DFT results

formula; symmetry; system; theory; result
In3AsSb2; P-3m1; -; r²SCAN; volume 26.5 Å³ per atom
Cd₃Zn₄Te₇; R3m; -; r²SCAN; electron effective mass 0.10 electron masses
NaLiZnPbSe₄; Pc; -; PBEsol+D3(BJ); formation energy -0.56 eV per atom
Bi₂S₂Te; C2/m; +1.5% strain along [100], no Poisson relaxation; HSE06+D3(BJ); lowest optical phonon at the zone centre (negative if imaginary) 46.47 cm⁻¹